Computed values

N diffusion along the fcc Ir Σ3[1-10](112) STGB
functional: PBEsol
remark: the same calculation in r2SCAN missed its lab check
barrier to interstitial diffusion of N along [1-10]: 0.58 eV
barrier to interstitial diffusion of N along [11-1]: 1.57 eV

N transport along the (11-23)/[1-100] symmetric tilt grain boundary in hexagonal close-packed Ru
functional: r²SCAN
remark: this method missed its lab check
barrier to interstitial diffusion of N along [1-100]: 0.81 eV
barrier to interstitial diffusion of N along [11-2-2]: 0.94 eV

diffusion of nitrogen in bulk tungsten
functional: r²SCAN
remark: this method missed its lab check
E_mig (interstitial N): 0.82 eV